tetragonal LaNiCuSn₂ (#129) by r²SCAN -> plasma frequency ω_p 4.28 eV, r.m.s. Fermi speed 5.47 ×10⁵ m/s, product of resistivity and mean free path 15.4 ×10⁻¹⁶ Ω m², ω_p,min 3.33 eV, max. plasma freq. 4.69 eV, ρ_0λ along the best axis 13.0 ×10⁻¹⁶ Ω m²
rhombohedral LiInSe₂ (#166) by r²SCAN -> ⟨V_Bader⟩(Li) 4.1 Å3, ⟨V_Bader⟩(In) 16.4 Å3, ⟨V_Bader⟩(Se) 33.2 Å3
C10H6Cl3NO2S (P-1) by r²SCAN+rVV10 -> electron effective mass 9.20 m_e
tetragonal LaRuPdSi₂ (#119) by r²SCAN -> imaginary part of the interband dielectric function at 3 eV 10, imaginary part of the interband dielectric function at 5 eV 7.7
orthorhombic Y₂Ni₃Si₅ (#72) by r²SCAN -> calculated energy band gap 0.00 eV
monoclinic BaCO3 (P21/m) by r²SCAN -> E_hull 15 meV/atom, cohesive energy 6.07 eV/atom, density ρ 4.18 g/cm³ [lab value: BaCO3 (Pnma): density = 4.3 g/cm³ (synthetic)]
rhombohedral Cs₂PdPu₃O₁₂ (#148) by r²SCAN+U -> Pu 5f PDOS per atom integrated over occupied states 4.8, mean energy of the filled plutonium 5f states measured from the valence band edge -2.00 eV, O 2p PDOS per atom integrated over occupied states 4.5, mean energy of the filled oxygen 2p states measured from the valence band edge -2.76 eV
RuPSe (P21/c) by GW (G₀W₀@r²SCAN) -> calculated E_g (direct) 1.22 eV, QP weight at the VBM 0.76, quasi-particle pole strength at the conduction band bottom 0.74, bandgap calculated with spin–orbit coupling (SOC) 0.64 eV, calculated minimum direct band gap with spin-orbit coupling 1.22 eV